Calculated properties

LDA run on AlIn(101) slab (P4/mmm), 10.3 Å film (remark: doubtful: it includes the strain energy of another functional's geometry) finished: γ_surf = 0.61 J/m²
LDA run on In2Al3As5(11-20) slab (R3m), 6.2 Å film finished: valence band maximum below the vacuum level = 5.29 eV